Ruddlesden-Popper phase Ca2TiO4, under stress-free conditions; GGA-PBEsol (remark: not checked against measurements); energy relative to 1 perovskite CaTiO3 + 1 rock-salt CaO: 122.6 meV per formula unit